Calculated properties

1. amorphous oxide of Ga and Zn in the atomic ratio 1:5, Zn atom (with a share of the trapped electrons; neighbours O at 1.92, 2.01 and 2.16 Å; nearest metal Ga at 2.39 Å; 2.51 Å from the defect) at interstitial H (charge -1; as a hydroxyl; nearest metals Ga at 2.4 Å, Zn at 2.5 Å, Zn at 2.5 Å, Zn at 2.6 Å and Zn at 3.0 Å): DFT (r2SCAN) (remark: not checked against measurements; a learned potential made the glass; it may ionize in a larger cell; metals trap two of the electrons, and in HSE06 such forms are almost never as stable as charge +1; includes a lasting rearrangement of the glass; without the cell's charged background, about 0.2 eV higher per unit of positive charge; with the core hole its sign may differ) initial-state Zn 1s binding-energy shift (relative to its element's mean in the defect-free film) 0.47 eV, initial-state Zn 1s binding-energy shift (relative to the same atom without the defect) 0.50 eV
2. interstitial O in a stack of monoclinic HfO2(010) between TiN(001) electrodes with 7.5 more O per nm², in the electrode's outer plane at interface 1, 9.4×10¹³ per cm²: DFT (r2SCAN) (remark: one site in one model; the defect moves or rebonds away from this site; includes a wider rearrangement of the stack; only its sign was checked against measurements) shift of the electron barrier (positive if the effective work function rises) -0.01 eV
3. bare W(110), ordered monolayer of the alkyne C20H38 (R-C≡CH → RCC* + ½ H2, R = octadecyl), 3.54 molecules per nm², 1 per cell: optB88-vdW on rev-vdW-DF2 geometries (remark: not checked against measurements) reaction energy per molecule (from the uncoated surface and the gas, negative if favourable) -5.67 eV
4. electron-impact dissociative attachment of TiHF gas forming TiF and H⁻: ωB97M-V//ωB97X-D3(BJ) (remark: not checked against measurements) thermochemical threshold energy at 0 K 2.09 eV